Computed values

lithium manganese fluoride (LiMnF$_{3}$) in #146
functional: DFT-r2SCAN
computed direct band gap: 3.17 eV

Ba2Hf2O5Cl2 in I4/mmm
functional: DFT-HSE06
computed direct band gap: 5.77 eV

Tl$_{2}$HfCl$_{2}$F$_{4}$ in #139
functional: DFT-HSE06
computed direct band gap: 5.09 eV

Lu$_{2}$ThO$_{4}$F$_{2}$ in #164
functional: DFT-HSE06
computed direct band gap: 6.62 eV

brandtite Ca$_{2}$Mn(AsO$_{4}$)$_{2}$·2H$_{2}$O
functional: r²SCAN+U+rVV10
computed direct band gap: 3.09 eV

barium lead tungsten oxide (BaPb$_{2}$WO$_{6}$) in #148
functional: HSEsol
computed direct band gap: 3.47 eV
volumetric mass density: 8.71 g/cc
E$_{hull}$ (compound itself excluded from the hull): 132 meV/atom

thallium indium telluride (Tl$_{5}$InTe$_{3}$) in #157
functional: DFT-HSE06
computed direct band gap: 0.21 eV

lithium oxide in #85
functional: DFT-HSE06
computed direct band gap: 6.27 eV

Sr$_{3}$SiO$_{3}$ in #121
functional: DFT-r2SCAN
computed direct band gap: 1.73 eV

Na$_{2}$As$_{2}$Se$_{3}$S in #1
functional: DFT-HSE06
computed direct band gap: 1.91 eV

IrPSe in #198
functional: HSE06+D3
computed direct band gap: 2.84 eV
computed band gap including spin-orbit coupling: 2.12 eV
volumetric mass density: 10.63 g/cc
E$_{hull}$ (compound itself excluded from the hull): 14 meV/atom
experimental value: density = 10.3 g/cm³ (pyrite type, 298 K, ordered, X-ray density)

francium copper fluoride (FrCuF$_{3}$) in #15
functional: DFT-r2SCAN
computed direct band gap: 1.65 eV